binary-encounter-Bethe (BEB) theory on G0W0 levels//ωB97X-D3(BJ) gives gaseous ZnEt(OiPr) (name: ethyl(isopropoxo)zinc) (remark: not checked against measurements) an electron-impact total ionization cross section (TICS) at 10 eV of 0.0875 Å², an electron-impact total ionization cross section (TICS) at 12 eV of 0.653 Å², an electron-impact total ionization cross section (TICS) at 15 eV of 2.39 Å², an electron-impact total ionization cross section (TICS) at 20 eV of 6.44 Å², an electron-impact total ionization cross section (TICS) at 30 eV of 12.5 Å² and an electron-impact total ionization cross section (TICS) at 50 eV of 17.8 Å².